Calculated properties

## cubic Al1 Cu4 Zr1 (F-43m, cubic), Sn replacing Al, 1 in 4
r²SCAN+SOC results
ΔE_sub: 0.81 eV

## Ti3TaRu2 (P4/mmm), Mo substituting for Ta, 1 in 4
HISS results
density of states within about 0.4 eV of the Fermi energy: 0.452 states/eV per atom

## triclinic S1 Se3 Sn2 (P-1, triclinic), 2D form, 1 layer
HSE06+D3 results
energy of cleavage: 0.20 J/m²

## orthorhombic Ag2 Ge1 Hg1 Se2 Te2(110) surface (Fmm2, orthorhombic), 12.3 Å film
GAM results
remark: doubtful: the cells may differ in a second way, such as a distortion that only some of them made, so their differences needn't come from the stated change
ionisation energy: 5.36 eV

## Sr3Bi2Se6 (R-3m), Sn substituting for Bi, 1 in 6
r²SCAN+D3(BJ)-ATM results
total spin magnetic moment of the cell: 1 μ_B
largest atomic spin magnetic moment: 0.207 μ_B

## La2H2Cl3I (P3m1), neutral Cl interstitial, 32-atom cell, from the pure elements
r²SCAN+D3(BJ) results
defect formation enthalpy ΔHf: 1.35 eV

## tetragonal Al2 As1 B1 P2(100) surface (I-4m2, tetragonal), 3.6 Å film
HSEsol results
remark: doubtful: it includes the strain energy of another functional's geometry
surface formation energy: 0.71 J/m²

## monoclinic Bi1 Ga1 La1 Sb1 (P2₁, monoclinic), Sn replacing Bi, 1 in 8
optB88-vdW results
theoretical E_LUMO − E_HOMO: 0.000 eV

## orthorhombic Ca2 Cu1 O3 (Immm, orthorhombic), Br replacing O (next to 1 Cu), 1 in 15
vdW-DF2 results
density of states within about 0.4 eV of the Fermi energy: 0.186 states/eV per atom

## tetragonal In1 Rh5 Sc4 (P4/mmm, tetragonal)
HSE12 results
theoretical energy band gap: 0.00 eV

## Ca2LaIr (Pnma), (010) surface, 4.8 Å film
DFT-PBEsol results
vacuum work function: 2.50 eV

## monoclinic Ag1 F4 Pd1(001) surface (P2₁/c, monoclinic), 5.6 Å film
hybrid DFT (HSE06) results
remark: doubtful: it includes the strain energy of another functional's geometry
surface formation energy: 0.37 J/m²

## tetragonal Mg1 Pt6 Y1 (P4/mmm, tetragonal), neutral Pt on the Y site, 32-atom cell, from the pure elements
DFT (r2SCAN) results
defect formation enthalpy ΔHf: 4.53 eV

## orthorhombic Br2 F1 Y1 (Immm, orthorhombic), 2D form, 2 layers
rev-vdW-DF2 results
electron affinity χ: 4.02 eV

## trigonal Al1 Cl1 Hg1 S1(11-20) surface (P3m1, trigonal), 5.4 Å film
HISS+SOC results
theoretical energy band gap: 3.41 eV

## Hf3FePt12 (P4/mmm), Ta substituting for Hf (site 1 of 2), 1 in 6
MACE-MPA-0 (machine-learned potential) results
ΔE_sub: 1.94 eV